Within r²SCAN, F on O's site next to a vacancy of O in alpha-quartz SiO2 (P3221) (net spin 1 μB at charge 0 and 0 μB at charge -1, in a metastable form at charge 0) (remark: it has rearranged away from the named sites; one vibration describes it poorly; such values missed their lab check) is found to have a Huang–Rhys S of the final charge state 0 after a vertical transition at the geometry of charge state -1 of 93, an effective phonon energy ħΩ in charge state 0, along the 0/-1 configuration coordinate of 21 meV, a Huang–Rhys S of the final charge state -1 after a vertical transition at the geometry of charge state 0 of 83, an effective phonon energy ħΩ in charge state -1, along the 0/-1 configuration coordinate of 36 meV and an emission linewidth at 0 K for hole capture by the -1 charge state of 0.61 eV.